Simulation summary

SiH2I2* → SiH2I* + I* on Mo(110)
functional: harmonic transition-state theory on RPBE//rev-vdW-DF2
remark: it probably has a faster way to split; no saddle, as the path falls straight to the products; a reactant or product has no intact minimum; further bonds break past the saddle
log10 kb (s⁻¹ per site, unit coverages) at 300 °C: -13.5

reaction Ir(EtCp)(chd)* → Ir(cyclo[CH2CHCHCHCHCH])(EtCp)* + H* on Ir(100), chd: 1,3-cyclohexadiene
functional: harmonic transition-state theory on optB88-vdW//rev-vdW-DF2
remark: the same calculation in rev-vdW-DF2 missed its lab check on barriers; an adsorbate's ring lies on the surface, and has nearly left its metal
log10 kb (s⁻¹ per site, unit coverages) at 300 °C: -25.0